1. Ir(PF3)* dissociation into Ir* and PF3* on Si-terminated IrSi(011) (b < a < c setting): RPBE//rev-vdW-DF2 (remark: this method puts whole depositions too far uphill) energy of reaction with all species adsorbed separately 1.01 eV
2. Cu2O(100) model of the Cu native oxide, with 5.6 bridging OH sites per nm², reaction [C2H5O]* + MoCl5 → Cl* + [C2H5O]MoCl4 at a full inhibitor layer of ethanol (bound by EtOH + OH* → C2H5O* + H2O; 5.6 per nm²), less one molecule per cell,, 1.43 nm² periodic slab model: r2SCAN+rVV10 (remark: not checked against measurements; in the adsorbed product the ligand only bridges to the surface; other bonds change too) energy of the adsorbed products relative to the separated reactants -1.80 eV
3. α-quartz SiO2(10-10) with 7.6 vicinal silanols per nm², surface O atom (bonded to 2 Si; 1.6 Å below the surface's top heavy atom; one of 5 alike): PBEsol ΔSCF on r2SCAN+rVV10 geometries (remark: its lab check passed, but had no case like this) O 1s BE (vs. E_vac, one-point calibration to experiment) 538.38 eV, ΔBE(O 1s) vs. the substrate peak 0.30 eV
4. acetone adsorbed on Si(100)-(2×1), with one H on each dimer atom, not dissociated, surface concentration 0.85E14 cm-2: HSE06-D3//r2SCAN+rVV10 (remark: not checked against measurements; at best metastable, as a reacted form is lower in r2SCAN+rVV10) adsorption energy E_ads (negative = exothermic) -0.38 eV
5. Mg-Ge co-doped wurtzite GaN with 8.33% Mg and 8.33% Ge on the cation sites, 0 GPa, Ga40Mg4Ge4N48 quasirandom supercell, single configuration: DFT (LDA) (remark: not checked against measurements) a-axis length 3.163 angstrom, lattice constant c 5.150 angstrom
6. 4H-SiC, pair made of substitutional B on the Si site and substitutional B on the C site (B_Si–B_C), 4H polytype, charge -1, spin 1/2, on the hexagonal site of Si and the quasi-cubic site of C, about Cs symmetry, nucleus: C with 1 B at 1.70 Å and 3 Si at 1.89 to 1.91 Å, 2.94 Å from the atom with the most spin: DFT-HSE06 ¹³C isotropic hyperfine parameter a_iso 10.9 MHz, dipolar ¹³C hyperfine coupling constant T (A∥ = a_iso + 2T) 4.45 MHz, Voronoi atomic spin population ρ 0.040 electrons, N_s↑ − N_s↓ in the atom's PAW sphere 0.002 electrons, p-orbital spin population in the atom's PAW sphere 0.020 electrons
7. amorphous HfO2 with 6.7 OH per nm², reaction C5H13O3Si* + H* → C5H14O3Si at a full inhibitor layer of trimethoxy(propyl)silane (bound by Si(nPr)(OMe)3 + H* → SiC5H13O2* + CH4O; 2.5 per nm²), 1.19 nm² cell: optB88-vdW//r2SCAN+rVV10 (remark: r2SCAN+rVV10 missed its lab check on layers' densities and losses; one patch of a glass that a learned potential made) heat of reaction at the DFT energy level (ΔE), to adsorbed products 1.06 eV, reaction energy to the separated products 2.30 eV, desorption energy of the gaseous by-product 1.25 eV
8. bulk solid phase of MnCl2 (R-3m), etch reaction MnCl2(s) + 2 CO(g) → MnCl2(CO)2(g): ωB97M-V//r2SCAN+rVV10 (remark: only r2SCAN+rVV10 has a lab check's verdict; another spin state is close in energy) total reaction energy per atom removed 1.90 eV